Computed values

Formula  Symmetry  System  Functional  Ionization potential [eV]  experimental value
chalcopyrite silver indium selenide(110) slab  I$\bar{4}$2d  4.3 Å film  PBE+D3  5.75  -
4H-zinc selenide(10$\bar{1}$0) slab  P6$_3$mc  3.4 Å film  DFT-r2SCAN  6.00  ZnSe (F-43m): ionisation energy 6.76 eV